Simulation summary

We ran r2SCAN on rhombohedral YHf2ZrN4(01-18) (space group R-3m) and found that its surface energy σ is 1.53 J/m².
We ran r2SCAN on monoclinic CsZr10O4N8(001) (space group P2/m) and found that its surface energy σ is 0.08 J/m².
We ran r2SCAN on the (010) surface of Zr35TiNi11BiN12 (space group Pmm2) (no spin) and found that its surface energy σ is 2.02 J/m².
When monoclinic Na2CdTiSe4(101) (space group Pc) is calculated with r2SCAN+rVV10, the surface energy σ is 0.36 J/m².